Simulation summary

indium oxide chloride, two-dimensional crystal, +2.4% biaxial strain in its plane | optB88-vdW | E$_{strained}$ − E$_{unstrained}$ 10.05 meV/atom | average in-plane stress (tensile positive) 2.615 N/m